DFT results

When an unsupported nanowire of diameter 2.11 nm with its axis along [100], made of AlCo (space group Pm-3m) (88 atoms per repeat, as Al44Co44, 300 K, current along the wire) is calculated with RPBE on rescaled PBEsol geometries (remark: not checked against measurements), the ballistic conductance is 24.0 G₀, the ballistic conductance per cross-sectional area is 0.513 ×10¹⁵ S/m², the ratio to the bulk's ballistic conductance per area is 1.10, the ratio to the bulk's conductivity (at the same constant relaxation time) is 0.763 and the share of the ballistic conductance in the majority spin channel is 55 %. When an unsupported nanowire of diameter 0.42 nm with its axis along [001], made of Si2Zr (space group Cmcm) (3 atoms per repeat, as ZrSi2, 300 K, current along the wire) is calculated with RPBE on rescaled r²SCAN geometries (remark: not checked against measurements; another spin state competes), the ballistic conductance (Fermi level shifted by -0.2 eV) is 1.76 G₀, the ballistic conductance (Fermi level shifted by -0.1 eV) is 1.50 G₀, the ballistic conductance (Fermi level shifted by +0.1 eV) is 1.83 G₀ and the ballistic conductance (Fermi level shifted by +0.2 eV) is 2.27 G₀. We ran RPBE on rescaled r²SCAN geometries on an unsupported nanowire of diameter 1.06 nm with its axis along [001], made of SiTi (space group Pnma) (30 atoms per repeat, as Ti15Si15, 300 K, current along the wire) (remark: not checked against measurements) and found that its ballistic conductance is 3.00 G₀, its ballistic conductance per cross-sectional area is 0.257 ×10¹⁵ S/m², its ratio to the bulk's ballistic conductance per area is 1.09, its ratio to the bulk's conductivity (at the same constant relaxation time) is 0.394 and its share of the ballistic conductance in the majority spin channel is 42 %. We ran r²SCAN on a free-standing 0.61 nm diameter [001] nanowire of PdSi (space group Pnma) (12 atoms per repeat, as Pd6Si6, 300 K, current along the wire) (remark: not checked against measurements) and found that its ballistic conductance (Fermi level shifted by -0.2 eV) is 1.66 G₀, its ballistic conductance (Fermi level shifted by -0.1 eV) is 1.07 G₀, its ballistic conductance (Fermi level shifted by +0.1 eV) is 1.06 G₀ and its ballistic conductance (Fermi level shifted by +0.2 eV) is 1.01 G₀. We ran PBEsol + non-self-consistent spin-orbit coupling on rescaled r²SCAN geometries on an unsupported nanowire of diameter 0.64 nm with its axis along [110], made of Mo3Si (space group Pm-3n) (15 atoms per repeat, as Mo11Si4, 300 K, current along the wire) (remark: not checked against measurements; functionals differ widely on its moments; its moments gain little, and may vanish with more k-points) and found that its ballistic conductance (Fermi level shifted by -0.2 eV) is 1.17 G₀, its ballistic conductance (Fermi level shifted by -0.1 eV) is 1.21 G₀, its ballistic conductance (Fermi level shifted by +0.1 eV) is 1.74 G₀ and its ballistic conductance (Fermi level shifted by +0.2 eV) is 0.974 G₀. When an unsupported nanowire of diameter 0.43 nm with its axis along [111], made of CTa (space group Fm-3m) (10 atoms per repeat, as Ta5C5, 300 K, current along the wire) is calculated with RPBE on rescaled r²SCAN geometries (remark: not checked against measurements; partly reconstructed from the ideal cut; very sensitive to the Fermi level; run without spin, though it may be magnetic), the ballistic conductance (Fermi level shifted by -0.2 eV) is 1.97 G₀, the ballistic conductance (Fermi level shifted by -0.1 eV) is 1.77 G₀, the ballistic conductance (Fermi level shifted by +0.1 eV) is 1.00 G₀ and the ballistic conductance (Fermi level shifted by +0.2 eV) is 0.999 G₀. When a free-standing 0.45 nm diameter [110] nanowire of OsAl (space group Pm-3m) (5 atoms per repeat, as Al3Os2, 300 K, current along the wire) is calculated with PBEsol on rescaled r²SCAN geometries (remark: not checked against measurements; partly reconstructed from the ideal cut), the ballistic conductance (Fermi level shifted by -0.2 eV) is 1.94 G₀, the ballistic conductance (Fermi level shifted by -0.1 eV) is 2.33 G₀, the ballistic conductance (Fermi level shifted by +0.1 eV) is 2.51 G₀ and the ballistic conductance (Fermi level shifted by +0.2 eV) is 2.39 G₀. We ran PBEsol on rescaled r²SCAN geometries on an unsupported nanowire of diameter 1.25 nm with its axis along [0001], made of Al3Pt2 (space group P-3m1) (40 atoms per repeat, as Al24Pt16, 300 K, current along the wire) (remark: not checked against measurements) and found that its ballistic conductance is 7.11 G₀, its ballistic conductance per cross-sectional area is 0.450 ×10¹⁵ S/m², its ratio to the bulk's ballistic conductance per area is 1.36 and its ratio to the bulk's conductivity (at the same constant relaxation time) is 0.667.